{"formula": "amorphous Si3N4 with 4.3 NH2 and 4.3 NH per nm²", "case": "tricarbonyl(trimethylenemethane)ruthenium adsorbed on a full inhibitor layer of octylphosphonic acid (bound by OctPO3H2 + NH2* → PC8H18O3* + NH3; 4.3 per nm²), less one molecule per cell,, 1.16 nm² cell", "xc": "r2SCAN+rVV10", "remark": "energies may be too low, as the slab itself rearranged; one patch of a glass that a learned potential made; the reference layer relaxed to a lower form; the slab has a lower form", "closest-contact distance r_min from adsorbate H to inhibitor H [Å]": 2.16, "z(Ru, precursor) − z(top heavy atom, undisturbed layer) [Å]": 0.1, "sum of the Bader net atomic charges over the adsorbed molecule [e]": -0.02}
{"formula": "amorphous HfO₂ with 6.7×10¹⁴ OH/cm²", "case": "dimethylbis(methylcyclopentadienyl)hafnium adsorbed on a full inhibitor layer of acetylacetone (enol) (bound by Hacac + OH* → C5H7O2* + H2O; 3.3 per nm²), less one molecule per cell,, surface cell area 1.19 nm²", "xc": "r2SCAN+rVV10", "remark": "one patch of a glass that a learned potential made", "closest-contact distance r_min from adsorbate H to inhibitor H [Å]": 2.03, "z(Hf, precursor) − z(top heavy atom, undisturbed layer) [Å]": 2.3, "sum of the Bader net atomic charges over the adsorbed molecule [e]": 0.00}
{"formula": "clean W(110)", "case": "tetrakis(ethylmethylamido)hafnium adsorbed on a full inhibitor layer of butanethiol (bound by BuSH → C4H9S* + ½ H2; 6.1 per nm²), less one molecule per cell,, surface cell area 1.48 nm²", "xc": "r2SCAN+rVV10", "remark": "the reference layer relaxed to a lower form", "closest-contact distance r_min from adsorbate H to inhibitor H [Å]": 2.24, "z(Hf, precursor) − z(top heavy atom, undisturbed layer) [Å]": 3.6, "sum of the Bader net atomic charges over the adsorbed molecule [e]": 0.01}
{"formula": "bare Cu(111)", "case": "(2,4-dimethylpentadienyl)(ethylcyclopentadienyl)ruthenium adsorbed on a full inhibitor layer of butanethiol (bound by BuSH → C4H9S* + ½ H2; 6.1 per nm²), less one molecule per cell,, 1.48 nm² cell", "xc": "r2SCAN+rVV10", "closest-contact distance r_min from adsorbate H to inhibitor H [Å]": 2.28, "z(Ru, precursor) − z(top heavy atom, undisturbed layer) [Å]": 2.4, "sum of the Bader net atomic charges over the adsorbed molecule [e]": 0.01}
{"formula": "bare Ru(0001)", "case": "tris(tert-butoxy)(hydroxy)silane adsorbed on a full inhibitor layer of butanethiol (bound by BuSH → C4H9S* + ½ H2; 5.7 per nm²), less one molecule per cell,, 1.57 nm² cell", "xc": "r2SCAN+rVV10", "closest-contact distance r_min from adsorbate H to inhibitor H [Å]": 2.03, "z(Si, precursor) − z(top heavy atom, undisturbed layer) [Å]": 2.0, "sum of the Bader net atomic charges over the adsorbed molecule [e]": 0.00}
{"formula": "(0001)-oriented hexagonal La₂O₃ with a hydroxyl-terminated surface carrying 10.0 OH sites per nm²", "case": "tetrakis(dimethylamido)hafnium adsorbed on a full inhibitor layer of butanethiol (bound by BuSH + OH* → C4H9S* + H2O; 5.8 per nm²), less one molecule per cell,, surface cell area 1.20 nm²", "xc": "r2SCAN+rVV10", "remark": "the slab has a lower form; the surface has many forms, and lower ones may exist", "closest-contact distance r_min from adsorbate H to inhibitor H [Å]": 2.10, "z(Hf, precursor) − z(top heavy atom, undisturbed layer) [Å]": 2.0, "sum of the Bader net atomic charges over the adsorbed molecule [e]": 0.02}
{"formula": "pristine (100) surface of TiN", "case": "bis(ethylcyclopentadienyl)ruthenium adsorbed on a full inhibitor layer of butylsilane (bound by SiH3(nBu) → SiC4H11* + ½ H2; 5.6 per nm²), less one molecule per cell,, surface cell area 1.78 nm²", "xc": "r2SCAN+rVV10", "closest-contact distance r_min from adsorbate H to inhibitor H [Å]": 2.23, "z(Ru, precursor) − z(top heavy atom, undisturbed layer) [Å]": 2.5, "sum of the Bader net atomic charges over the adsorbed molecule [e]": 0.00}
{"formula": "clean Pt(111)", "case": "tricarbonyl(trimethylenemethane)ruthenium adsorbed on a full inhibitor layer of butanal (bound by butanal → C4H7O* + ½ H2; 5.4 per nm²), less one molecule per cell,, surface cell area 1.67 nm²", "xc": "r2SCAN+rVV10", "remark": "the reference layer relaxed to a lower form", "closest-contact distance r_min from adsorbate H to inhibitor H [Å]": 2.10, "z(Ru, precursor) − z(top heavy atom, undisturbed layer) [Å]": 2.0, "sum of the Bader net atomic charges over the adsorbed molecule [e]": -0.01}
{"formula": "2×1 reconstruction of Si(100) with one NH₂ and one H coadsorbed on each dimer and NH₂ at the same end of every dimer in a row", "case": "bis(ethylcyclopentadienyl)ruthenium adsorbed on a full inhibitor layer of butanethiol (bound by BuSH + NH2* → C4H9S* + NH3; 3.4 per nm²), surface cell area 1.18 nm²", "xc": "r2SCAN+rVV10", "closest-contact distance r_min from adsorbate H to inhibitor H [Å]": 2.29, "z(Ru, precursor) − z(top heavy atom, undisturbed layer) [Å]": 2.6}
{"formula": "amorphous WO3 with 4.1 OH per nm² (a model of tungsten's native oxide)", "case": "bis(ethylcyclopentadienyl)ruthenium adsorbed on a full inhibitor layer of 3-hexyne (bound by hexyne + H* → C6H11*; 2.7 per nm²), less one molecule per cell,, 1.46 nm² cell", "xc": "r2SCAN+rVV10", "remark": "one patch of a glass that a learned potential made", "closest-contact distance r_min from adsorbate H to inhibitor H [Å]": 2.24, "z(Ru, precursor) − z(top heavy atom, undisturbed layer) [Å]": 0.4, "sum of the Bader net atomic charges over the adsorbed molecule [e]": 0.02}
{"formula": "amorphous MoO₃ with 4.1 OH/nm² (model of the native oxide on Mo)", "case": "bis(ethylcyclopentadienyl)ruthenium adsorbed on a full inhibitor layer of bis(dimethylamino)dimethylsilane (bound by SiMe2(NMe2)2 + H* → SiC4H12N* + C2H7N; 2.0 per nm²), surface cell area 1.46 nm²", "xc": "r2SCAN+rVV10", "remark": "one patch of a glass that a learned potential made", "closest-contact distance r_min from adsorbate H to inhibitor H [Å]": 2.17, "z(Ru, precursor) − z(top heavy atom, undisturbed layer) [Å]": 1.0, "sum of the Bader net atomic charges over the adsorbed molecule [e]": 0.04}
{"formula": "amorphous SiO₂ with 4.1×10¹⁴ OH/cm²", "case": "(1-ethyl-1,4-cyclohexadiene)(ethylbenzene)ruthenium adsorbed on a full inhibitor layer of trimethoxy(propyl)silane (bound by Si(nPr)(OMe)3 + H* → SiC5H13O2* + CH4O; 2.8 per nm²), surface cell area 1.45 nm²", "xc": "r2SCAN+rVV10", "remark": "one patch of a glass that a learned potential made; the slab has a lower form", "closest-contact distance r_min from adsorbate H to inhibitor H [Å]": 2.16, "z(Ru, precursor) − z(top heavy atom, undisturbed layer) [Å]": 3.2}